Ag31IN16O16S8 (P1) | r2SCANh | volume: 15 Å³/atom
N3Sc2Ta (Pnma), (203) facet | DFT-r2SCAN | surface energy: 1.5 J/m2
GeO6W2 (P4_2/mnm) | DFT-r2SCAN | volume: 11 Å³/atom
O2Se (Pmc2_1) | DFT-r2SCAN | bulk modulus: 24 GPa
LiCuCdGeS4 (Pna21) | DFT-r2SCAN | shear modulus: 22 GPa | Young's modulus: 59 GPa
H4Li2O6Te (C2/c) | r2SCAN+D4 | net moment: 0.0 μB/atom
Ge3MnNb2Zr3 (Pmmn) | DFT-r2SCAN | volume: 18 Å³/atom
changchengite (BiIrS), elements: metals | r2SCAN+rVV10 | energy of the cheapest swap of two unlike atoms: 4.46 eV
LuO4Pa (Pmmn) | DFT-r2SCAN | bulk modulus: 210 GPa
AgCuPd2 (P4/mmm), (110) facet | r2SCAN+rVV10 | work function: 4.9 eV
Al5Co (I4/mcm) | DFT-r2SCAN | spin polarisation of the current, negative for the minority spin: 0.00 % | lowest plasma frequency of any direction: 2.14 eV | highest plasma frequency of any direction: 2.86 eV | resistivity times mean free path: 30.1 10⁻¹⁶ Ω m² | resistivity times mean free path, along the best axis: 25.8 10⁻¹⁶ Ω m² | resistivity times mean free path, along the worst axis: 45.2 10⁻¹⁶ Ω m²
AsO6TeTl (P-31c) | DFT-r2SCAN | mean surface energy of the equilibrium shape: 0.36 J/m² | share of the equilibrium shape on its main form of face: 56 % | flatness of the equilibrium shape: 3.3 | elongation of the equilibrium shape: 1 | sphericity of the equilibrium shape: 0.75 | formation energy of a 5 nm particle: -1.086 eV per atom
AlCd2LiTe4 (Pmn2_1) | DFT-HSE06 | computed least direct gap: 2.48 eV | computed band gap with spin-orbit coupling: 2.20 eV
LuWO4Cl (P-1) | DFT-r2SCAN | computed band gap: 3.9 eV
Te5TlZr4 (P6_3/mmc) | r2SCAN+rVV10 | net moment: 0.0 μB/atom
O12Pb2Sc4Ti (P-1) | DFT-r2SCAN | net moment: 0.0 μB/atom
C5Hf2Lu4 (P-3m1) | DFT-r2SCAN | bulk modulus: 108 GPa
K3NiO2 (P41212) | DFT-r2SCAN (remark: the magnetic order is undecided) | largest atomic moment: 0.81 μB | magnetisation: 0.09 T | lead of parallel spins over the best other order: 0.0 meV per magnetic atom
CaO16Pb3W4 (P-4) | DFT-r2SCAN | shear modulus: 29 GPa | Young's modulus: 76 GPa
Ni12P7Y2 (P-6) | RPA on RPBE's orbitals, for r2SCAN+rVV10's lowest face | surface energy by the RPA: 1.55 J/m²
Ba16I48SrV7 (P-1), (010) facet | r2SCAN+U+rVV10 | surface energy: 0.4 J/m2
Ba2BiInO6 (Fm-3m) | r2SCANh | computed least direct gap: 0.99 eV | density: 7.69 g/cm³ | energy above competing phases: -37 meV/atom
ilmenite CdO3Ti (R-3) | r2SCAN+U | energy of formation: -2.6 eV/atom; vs experiment: formation enthalpy -1186.6 kJ/mol, or -2.4597 eV/atom (hexagonal, 298 K)
BiO3Rb3 (P2_13) | DFT-HSE06 | volume: 25 Å³/atom